Calculated properties

| compound | space group | system | method | remark | result |
|---|---|---|---|---|---|
| Zn2LiRu | P4/mmm, tetragonal | - | vdW-DF3-opt1 | - | density of states within about 0.2 eV of the Fermi level 0.404 states/eV per atom |
| LaPdZnGe2 | I-4m2 | +2% biaxial strain in the (110) plane, other dimensions held | DFT-r2SCAN | - | mean distance to the nearest neighbour 2.720 Å; shortest distance from La to its first shell of neighbours 3.281 Å; longest distance from La to its first shell of neighbours 3.462 Å |
| Pb3ZrSr4O12 | P-1, triclinic | - | DFT-PBEsol | - | bulk modulus 129 GPa |
| SnAlAg | F-43m, cubic | with the lattice vectors of PtAlSn | DFT-PBEsol | without LO-TO splitting | highest zone-center phonon 222 cm-1 |
| CuAg3 | P-6m2 | - | DFT-PBEsol | doubtful | mean Fermi velocity 11.98 10⁵ m/s |
| GeSiC2 | P-4m2 | +2% biaxial strain in the (001) plane | PBEsol+D3(BJ) | - | calculated smallest direct gap 1.760 eV |
| Mo2NbCN2 | Amm2, orthorhombic | - | DFT-r2SCAN | - | electron-phonon coupling constant λ 0.325; electrons' mean free path at 300 K 9.420 nm |
| ZnAlV6 | Pm-3, cubic | - | DFT-r2SCAN | - | formation energy -0.07 eV/atom |
| TlSe-type InGaTe2 | I4/mcm | - | DFT (LDA) | without LO-TO splitting | highest zone-center phonon 224 cm-1 |
| Cr2B | I4/mcm | - | DFT (LDA) | - | formation energy -0.43 eV/atom |
| SbO2F | Cc, monoclinic | - | rVV10 | - | volume 12.9 Å³/atom |
| In3AuBa2 | Cm, monoclinic | under an applied pressure of 2 GPa | DFT (LDA) | - | volume 27.4 Å³/atom |